{"compound": "PdAg2SrCl6", "space_group": "P1, No. 1", "method": "HSE", "theoretical band gap [eV]": 2.5}
{"compound": "InBa2TeS5", "space_group": "Cmc21, No. 36", "method": "HSE", "theoretical band gap [eV]": 0.0}
{"compound": "PtTa3N", "space_group": "P21/m, No. 11", "method": "r²SCAN", "mean Bader charge (Ta) [e]": 1.07, "mean Bader charge (Pt) [e]": -1.39, "mean Bader charge (N) [e]": -1.83}
{"compound": "AuPdCaSr", "space_group": "F-43m, No. 216", "method": "r²SCAN", "theoretical band gap with spin-orbit coupling [eV]": 0.00}
{"compound": "NiRb2Br5", "space_group": "I4mm, No. 107", "method": "r2SCAN+U+rVV10", "energy above hull [meV/atom]": 90, "density [g/cm³]": 3.96}
{"compound": "Be2CeLiH8", "space_group": "P-3, No. 147", "method": "r²SCAN", "distance to the next valence band of its spin [eV]": 2.21, "distance to the valence top of the other spin [eV]": 2.24}
{"compound": "SrCu", "space_group": "P63/mmc", "method": "r2SCAN+rVV10", "states at the Fermi level per eV per atom of its element (Sr 4d)": 0.56, "states at the Fermi level per eV per atom of its element (Cu 3d)": 0.055}
{"compound": "C13H9N3O6S2", "space_group": "P-1, No. 2", "method": "r2SCAN+rVV10", "hole mass (at 5° from [1−10]) [m_e]": 18}
{"compound": "AuLaS2", "space_group": "Pbcm, No. 57", "method": "r²SCAN", "elastic constant (C44) [GPa]": 37.2, "elastic constant (C55) [GPa]": 25.2, "elastic constant (C66) [GPa]": 28.4}
{"compound": "PtCuSi", "space_group": "F-43m", "method": "r²SCAN", "states at the Fermi level [per eV per atom]": 0.40}
{"compound": "BiGeTe3", "space_group": "P21/m, No. 11", "method": "HSE", "theoretical band gap with spin-orbit coupling [eV]": 0.00}
{"compound": "RuTa3B7", "space_group": "Cmcm, No. 63", "system": "99Ru Mössbauer spectroscopy", "method": "r²SCAN", "isomer shift against Ru metal (Ru) [mm/s]": -0.30, "quadrupole coupling (Ru) [mm/s]": -0.30, "field gradient Vzz (Ru) [×10²¹ V/m²]": -3.82, "field gradient's asymmetry (Ru)": 0.86}
{"compound": "Co7Hf4Si6", "space_group": "Im-3m, No. 229", "method": "r²SCAN", "states at the Fermi level [per eV per atom]": 0.35}
{"compound": "PdK2Se2", "space_group": "Immm, No. 71", "method": "r2SCAN+rVV10 shifted to the HSE06 gap", "refractive index at long wavelengths": 2.42, "electronic permittivity": 5.88, "refractive index at 589 nm": 2.76, "birefringence at long wavelengths": 0.792, "birefringence at 589 nm": 1.232, "onset of direct absorption at 1 per μm [eV]": 2.43}
{"compound": "C26H10F2N4S2", "space_group": "P-1, No. 2", "method": "r2SCAN+rVV10", "theoretical band gap [eV]": 0.5}
{"compound": "Li2HPO4", "space_group": "Pmn21, No. 31", "method": "r2SCAN + spin-orbit coupling", "valence spin splitting [meV]": 0.00, "conduction spin splitting [meV]": 0.00}
{"compound": "C4H10N3O5P", "space_group": "P-1, No. 2", "method": "r2SCAN+rVV10", "distance to the next valence band [eV]": 0.00}
{"compound": "H2TeCl6", "space_group": "C2/c, No. 15", "method": "r2SCAN+rVV10 shifted to the HSE06 gap", "onset of direct absorption at 1 per μm [eV]": 3.80, "theoretical onset above band gap [eV]": 0.00, "onset of direct absorption at 10 per μm [eV]": 3.94, "direct absorption at 589 nm [per μm]": 0.00, "efficiency of an ideal solar cell 0.5 μm thick by direct absorption [%]": 0.3}
{"compound": "Rb3InO6H6", "space_group": "R-3c, No. 167", "method": "r²SCAN", "mean Bader charge (Rb) [e]": 0.87, "mean Bader charge (In) [e]": 1.96, "mean Bader charge (O) [e]": -1.27, "mean Bader charge (H) [e]": 0.51}
{"compound": "Mg2CrO4", "space_group": "C2/c", "method": "r2SCAN+U", "net magnetic moment [μB/atom]": 0.3}
{"compound": "GaAuAgCu", "space_group": "F-43m, No. 216", "method": "r²SCAN", "states at Fermi level with spin-orbit coupling [per eV per atom]": 0.26}
{"compound": "MgZrRhCu", "space_group": "F-43m", "method": "r²SCAN", "nearest neighbours (Mg–Rh) [Å]": 2.76, "nearest neighbours (Zr–Cu) [Å]": 2.76}
{"compound": "CuCoCaGe2", "space_group": "I-4m2, No. 119", "method": "r²SCAN", "theoretical band gap [eV]": 0.0}
{"compound": "Mo2GaInO8", "space_group": "P-3m1, No. 164", "method": "r2SCAN+U", "hole mass (along c) [m_e]": 1.7}